First-principles data

Formula & Method & Minimum adatom–V distance at the TS of the lowest-barrier hop [Å] & Vertical distance above the clean surface's outermost atom at the saddle of the minimum-barrier hop [Å] & net Bader charge at the saddle point of the lowest-energy hopping path [e] & Unsigned Hirshfeld spin moment of the adatom in the transition state for the easiest hop [Bohr magnetons] \\
\hline
single Ti atom adsorbed on V(110) & GGA-PBEsol & 1.97 & 1.80 & 0.40 & 0.00 \\